{"compound": "MnLiO4", "space_group": "Cmcm", "system": "temp. 300 K", "method": "r²SCAN", "lattice contribution to the thermal conductivity parallel to a [W/mK]": 2.4, "κph ∥ b [W/mK]": 1.6, "lattice thermal conductivity along [001] [W/mK]": 1.2}
{"compound": "KBS2O8", "space_group": "P4/ncc", "method": "r²SCAN", "frequency of the most intense IR-active phonon [cm⁻¹]": 1017, "absolute infrared intensity of the most intense band [km/mol]": 2495, "total IR intensity [km/mol]": 7846, "max. polar LO freq. [cm⁻¹]": 1421}